First-principles data

* cubic V4FeW3 (#229), sheared by +1.8% between the [110] and [001] axes: DFT (r2SCAN) ⟨dNN⟩ 2.593 Å, shortest bond length from V to its first coordination sphere 2.593 Å, maximum distance from V to its first-shell neighbors 2.638 Å